First-principles data

hexagonal IrAl$_3$ in P6$_3$/mmc, substitutional Hg impurity at the Al site (Hg$_\text{Al}$) (3-fold site), dopant: Hg, 1.85% by r²SCAN -> density of states within about 0.4 eV of the Fermi level 0.177 states/eV per atom
tetragonal LaNiGe$_3$ in I4mm, substitutional Si impurity at the Ge site (Si$_\text{Ge}$) (5-fold site), sublattice concentration 1/15 by DFT-LDA -> density of states within about 0.4 eV of the Fermi level 0.280 states/eV per atom
tetragonal Nb$_4$GaGe in P4/mcc by r2SCAN+SOC -> density of states within about 0.4 eV of the Fermi level 0.650 states/eV per atom
HfZrCGe in P-6m2, neutral Hf vacancy, 32-atom cell by HSE -> density of states within about 0.4 eV of the Fermi level 0.246 states/eV per atom
Ag2CuAl4 in Imm2, neutral Ag vacancy (next to 2 Ag, 9 Al and 1 Cu), 35-atom cell by HSE -> density of states within about 0.4 eV of the Fermi level 0.294 states/eV per atom
hexagonal Mo$_4$AlGeC$_2$ in P$\bar{6}$m2 by r²SCAN -> density of states within about 0.4 eV of the Fermi level 0.565 states/eV per atom
tetragonal TaCu$_4$Zn$_5$ in P4/mmm by r²SCAN -> density of states within about 0.4 eV of the Fermi level 0.284 states/eV per atom
hexagonal Ti$_5$Co$_3$ in P6$_3$/mcm, neutral interstitial Ti (Ti$_\text{i}$), calculated in a cell of 32 atoms by r²SCAN -> density of states within about 0.4 eV of the Fermi level 0.887 states/eV per atom
monoclinic BaMgSnAs$_2$ in Cc by MS0 -> density of states within about 0.4 eV of the Fermi level 0.124 states/eV per atom
D03 Fe$_3$Ga in Fm$\bar{3}$m, substitutional Si impurity at the Fe site (Si$_\text{Fe}$) (next to 8 Fe), dopant: Si, 4.17% by GGA-PBEsol -> density of states within about 0.4 eV of the Fermi level 1.030 states/eV per atom, spin polarisation near the Fermi level -24.23 %, net spin moment of the cell 42.02 μB, largest spin moment on one atom 2.468 μB
AuSn3Te4 in R3m, neutral Te-on-Sn antisite (site 1 of 3), 32-atom cell by HSE -> density of states within about 0.4 eV of the Fermi level 0.272 states/eV per atom
trigonal LaPtSn in P31m by DFT-LDA -> density of states within about 0.4 eV of the Fermi level 0.406 states/eV per atom
monoclinic Zr$_2$AlN in C2/m by DFT-LDA -> density of states within about 0.4 eV of the Fermi level 0.383 states/eV per atom
LaCu6Si2 in P4/mmm, neutral Cu vacancy (8-fold site), 36-atom cell by HSE -> density of states within about 0.4 eV of the Fermi level 0.296 states/eV per atom
Ag6Cu5Al in Amm2, neutral Ag vacancy (next to 8 Ag, 2 Al and 2 Cu), 36-atom cell by HSE -> density of states within about 0.4 eV of the Fermi level 0.254 states/eV per atom
cubic Ag$_3$AsO$_4$ in P$\bar{4}$3n by MS1 -> density of states within about 0.4 eV of the Fermi level 0.294 states/eV per atom
monoclinic Ti$_2$Pd$_3$ in C2/m, substitutional Mg impurity at the Pd site (Mg$_\text{Pd}$) (next to 7 Pd and 5 Ti), sublattice concentration 1/18 by HSE -> density of states within about 0.4 eV of the Fermi level 0.492 states/eV per atom
trigonal HfTaNbC$_3$ in P3m1, substitutional Si impurity at the C site (Si$_\text{C}$) (site 5 of 6), sublattice concentration 1/24 by HSEsol -> density of states within about 0.4 eV of the Fermi level 0.252 states/eV per atom
trigonal AgCuAl$_2$ in P3m1 by GGA-PBEsol -> density of states within about 0.4 eV of the Fermi level 0.300 states/eV per atom
NbMn$_2$S$_6$, substitutional As impurity at the S site (As$_\text{S}$) (next to 1 Mn and 2 Nb) in a sheet, sublattice concentration 1/18 by GGA-PBEsol -> density of states within about 0.4 eV of the Fermi level 0.413 states/eV per atom, spin polarisation near the Fermi level -43.39 %, largest spin moment on one atom 2.308 μB
padmaite (PdBiSe) by HSE03 -> density of states within about 0.4 eV of the Fermi level 0.355 states/eV per atom
tetragonal HfTi$_2$VN$_4$ in P4mm, neutral N-site vacancy (v$_\text{N}$) (next to 1 Hf, 1 Ti and 4 V), calculated in a cell of 32 atoms by HSE -> density of states within about 0.4 eV of the Fermi level 0.313 states/eV per atom
Rh2ZnIn2 in P4/mbm, neutral In vacancy, 30-atom cell by r2SCAN+rVV10+SOC -> density of states within about 0.4 eV of the Fermi level 0.332 states/eV per atom
Y2Rh3Au in R-3m by GGA-PBEsol -> density of states within about 0.4 eV of the Fermi level 0.782 states/eV per atom
MgYSc2Cu4 in R-3m by r²SCAN -> density of states within about 0.4 eV of the Fermi level 0.610 states/eV per atom
Mo3Ir in Pm-3n by r2SCAN+D3(BJ) -> density of states within about 0.4 eV of the Fermi level 1.035 states/eV per atom
tetragonal ordered BaCu$_2$Sn$_{0.5}$Ge$_{1.5}$ in P$\bar{4}$m2 by vdW-DF-cx -> density of states within about 0.4 eV of the Fermi level 0.497 states/eV per atom
monoclinic AgRh$_3$Ni$_3$Pt$_2$ in Cm by DFT-LDA -> density of states within about 0.4 eV of the Fermi level 1.650 states/eV per atom, spin polarisation near the Fermi level -15.94 %, largest spin moment on one atom 0.593 μB
orthorhombic ordered In$_{0.625}$Ga$_{0.375}$ in Fmmm by r²SCAN -> density of states within about 0.4 eV of the Fermi level 0.411 states/eV per atom
trigonal Ti$_4$Si$_2$CN in P$\bar{3}$m1, substitutional Ga impurity at the Si site (Ga$_\text{Si}$), sublattice concentration 1/8 by r²SCAN -> density of states within about 0.4 eV of the Fermi level 0.400 states/eV per atom
trigonal Zr$_{10}$Ga$_6$N in P$\bar{3}$1m by GGA-PBEsol -> density of states within about 0.4 eV of the Fermi level 0.829 states/eV per atom, shear modulus (Hill average) 61.01 GPa, Young's modulus (Hill average) 157.0 GPa, elastic constant C11 226.9 GPa, elastic constant C12 99.20 GPa, elastic constant C13 83.96 GPa
tetragonal K$_2$TiNbO$_6$ in P4mm, substitutional Mn impurity at the Ti site (Mn$_\text{Ti}$), sublattice concentration 1/4 by r²SCAN (remark: doubtful) -> density of states within about 0.4 eV of the Fermi level 0.163 states/eV per atom, spin polarisation near the Fermi level -27.32 %, net spin moment of the cell 2.398 μB, largest spin moment on one atom 0.736 μB